First-principles data

| Crystal | Symmetry | Case | Functional | Ionization energy [eV] |
|---|---|---|---|---|
| Li2ZrO3 | Cmmm | (010) surface, 9.5 Å film | vdW-DF-cx | 5.95 |
| InGeTe | R-3m | nanosheet, 1-layer slab | r2SCAN+D3(BJ) | 5.32 |
| HgZn2S3 | Imm2 | (100) surface, 5.8 Å film | N12-SX | 6.36 |
| ordered Cd0.2Hg0.2Zn0.6Te(11-20) surface | R3m | slab thickness = 4.4 Å | HSE06 | 5.82 |
| Ba2CN2Br2(010) surface | C2/m | slab thickness = 4.6 Å | TASK | 5.11 |
| ordered HfS1.5Te0.5 | C2/m | nanosheet, 2 ML | r2SCAN-L | 5.09 |
| Ga2Al2NP3 | R3m | (11-20) surface, 5.5 Å film | HISS | 6.14 |
| Rb2ZrBr6(111) surface | Fm-3m | slab thickness = 18.4 Å | HSE06 | 7.13 |
| YPSe4 | P-1 | nanosheet, 2 ML | HSE06+D3(BJ) | 6.46 |
| In6N3PAs2(10-10) surface | P31m | slab thickness = 11.5 Å | r2SCAN+D4 | 4.83 |
| In2GaPSb2(11-20) surface | P3m1 | slab thickness = 8.7 Å | HSE06 | 5.10 |
| RhNbO4 | P2/c | (001) surface, 12.8 Å film | PBEsol | 5.80 |
| InAl2P2Sb(100) surface | I-4m2 | slab thickness = 4.1 Å | r²SCAN | 5.16 |
| CuGaSTe(010) surface | Cc | slab thickness = 12.0 Å | r²SCAN | 5.19 |
| NaCuZrTe3(001) surface | Pnma | slab thickness = 10.8 Å | r²SCAN | 4.75 |
| NaIBr2(11-20) surface | P63/mmc | slab thickness = 11.5 Å | LDA | 5.91 |
| Sr4SbBr5 | C2/m | (100) surface, 9.2 Å film | HSE06 | 4.02 |
| BaMgS2 | Pnma | (001) surface, 20.7 Å film | TASK | 5.97 |
| LiCdBO3 | P-1 | (110) surface, 4.4 Å film | r²SCAN | 5.44 |
| MgPb2S2Se | P3m1 | (11-20) surface, 4.1 Å film | r2SCAN+rVV10 | 5.43 |
| CuHfNS(11-20) surface | R-3m | slab thickness = 3.6 Å | r²SCAN | 5.27 |
| strontium selenite(001) surface | P21/m | slab thickness = 6.2 Å | TASK | 5.74 |
| AuTlS2(100) surface | P4/mbm | slab thickness = 7.4 Å | HISS+SOC | 6.10 |
| Cs2PdBi2 | Cmcm | (010) surface, 15.1 Å film | PBEsol | 2.51 |
| Cs2NaTiF6(110) surface | Fm-3m | slab thickness = 9.3 Å | r²SCAN | 2.64 |
| HgZn2Se3(010) surface | Cc | slab thickness = 12.3 Å | LDA | 5.67 |
| Ca2MgO3(11-20) surface | P-3m1 | slab thickness = 6.5 Å | r2SCAN+D3(BJ) | 4.06 |
| Sr2CoCuP2(11-20) surface | P-6m2 | slab thickness = 3.9 Å | r²SCAN | 3.38 |
| SnAt2 | - | substitutional Al impurity at the Sn site (Al_Sn) in a sheet, 1/12 substitution | HSE06 | 4.80 |
| Pb5CdSe6 | C2/m | (010) surface, 12.8 Å film | BLYP | 4.42 |
| ScAlCl6 | R3 | nanosheet, 2 ML | LDA | 8.16 |
| magnesium wolframate | C2/c | nanosheet, 1-layer slab | HSE06+D3 | 9.54 |